Si(100)-2×1 with the dangling bond of every dimer atom saturated by one H, etch step (*Si)2SiBr2 + HBr(g) → (*Si)SiBr3 + *SiH (HBr breaking the Si-Si back bond; once the site has reacted with 1 HBr), 1.18 nm² cell; HSE06-D3(BJ)//r²SCAN+rVV10 with a ωB97M-V cluster correction (remark: r2SCAN+rVV10 missed its lab check on barriers); barrier height ΔE‡ above the adsorbed pre-reaction complex 1.52 eV; transition-state energy relative to the separated reactants 1.33 eV; ΔE‡_rev 1.95 eV
amorphous HfO2 with 6.7 OH/nm², reaction O-H* + AlCl3 → O-AlCl2* + HCl (first ligand exchange), 1.19 nm² cell; rev-vdW-DF2//r²SCAN+rVV10 (remark: r2SCAN+rVV10 missed its lab check on barriers; a higher saddle may lie on the way; a more strongly bound state lies off this path; one patch of a glass that a learned potential made); ΔE‡ (from the adsorbed state) 0.84 eV; overall barrier height, largest energy difference between any state and a later, higher one, counting desorption 0.97 eV